Compound & System & Theory & Remark & Result \\
\hline
N adsorbed on clean Al(100), coverage 18.9 nm⁻² & periodic surface cell, 1.27 nm² in area & r2SCAN+rVV10 & a rebuilt layer, which a real surface needn't reach; from a provisional projection & initial mean ICOHP of intact Al–Al backbonds, surface Al later bonded to 3 added N -1.60 eV; mean ICOHP per intact Al–Al back bond in the modified surface, surface Al carrying 3 added N -1.23 eV \\
otherwise bare amorphous Al2O3 slab carrying 7.2 adsorbed HCl per nm² & periodic surface cell, 1.11 nm² in area & r2SCAN+rVV10 & a rebuilt layer, which a real surface needn't reach; from a provisional projection; one patch of a glass that a learned potential made & avg. ICOHP(O–Al) before modification (intact back bonds, lifted surface O bound to 1 added H) -6.84 eV \\